Task: estimate the PBEsol result for Li6 Os8 Rh7 (P-3m1).
Answer: magnetic moment 0.00 μB per atom

Q: What does r2SCAN give for B6 Ni2 Y3 (Immm)?
A: The magnetic moment is 0.00 μB per atom.

Task: estimate the HSE06 result for Bi2 Mo1 O6 (Aea2).
Answer: magnetic moment 0.00 μB per atom

Task: estimate the r²SCAN+rVV10 result for As1 Hg2 P3 (Pc).
Answer: magnetic moment 0.00 μB per atom

Task: estimate the PBEsol result for Sc8N7 (Fm-3m).
Answer: magnetic moment 0.00 μB per atom

Q: What does r2SCAN give for Au1 O8 Ta3 (Ibam)?
A: The magnetic moment is 0.00 μB per atom.

Task: estimate the r²SCAN+rVV10 result for N3 Sc2 Zr1 (Immm).
Answer: magnetic moment 0.00 μB per atom

Task: estimate the HSE06 result for As8 Ba1 F6 Ge1 O12 (P2/m).
Answer: magnetic moment 0.00 μB per atom

Task: estimate the r²SCAN+rVV10 result for Ge1 Hg3 Te5 (C2221).
Answer: magnetic moment 0.00 μB per atom

Q: What does r2SCAN give for Pd2 Rh1 Sn4 (R-3m)?
A: The magnetic moment is 0.00 μB per atom.

Task: estimate the r²SCAN+rVV10 result for In6Ga2SeS7 (Pm).
Answer: magnetic moment 0.00 μB per atom

Task: estimate the LDA result for Re5 Si3 (I4/mcm).
Answer: magnetic moment 0.00 μB per atom

Task: estimate the r2SCAN result for Cd2 Cs2 Hg15 (R-3m).
Answer: magnetic moment 0.00 μB per atom

Q: What does r2SCAN give for CsSrAsO3 (P3)?
A: The magnetic moment is 0.00 μB per atom.

Task: estimate the r²SCAN+rVV10 result for LiSrSb (Pnma).
Answer: magnetic moment 0.00 μB per atom

Q: What does r²SCAN+rVV10 give for Nb2 O1 Ti1 (C2)?
A: The magnetic moment is 0.00 μB per atom.